Calculated properties

Calculations on HgZnTe2 [P-4m2, #115] (uniaxial strain ∥ [001]: -4.5%, transverse dimensions constant) with PBE (remark: without LO-TO splitting) yield a highest-frequency Γ mode without LO–TO splitting of 176 1/cm.
With PBEsol, we obtain for TaMo [Cmmm] (remark: without LO-TO splitting) a highest-frequency Γ mode without LO–TO splitting of 223 1/cm.